DFT results

Crystal; Space group; Method; Calculated Eg^dir [eV]
monoclinic ZnCuP2O7; P2_1/c; r²SCAN+U; 2.53